First-principles data

compound, system, method, remark, "EDW (shear wall, FK model) [eV/nm]", "EDW (tensile wall, FK model) [eV/nm]", FK-model width of a tensile domain boundary [nm]
stack of two antiparallel CaI2 monolayers slipping from the AbC AcB to the AbC BaC stacking sequence, "stacking written from the bottom layer up, anion sites capitalized", LDA, not checked against measurements, 0.384, 0.611, 4.45
"sliding parallel MoSi2N4 bilayer, from AbBcBbA BcCaCcB to AbBcBbA CaAbAaC stacking", "4 GPa out-of-plane compression, bottom-to-top site notation, anions capitalized", r2SCAN+rVV10, not checked against measurements, 2.341, 3.925, 8.41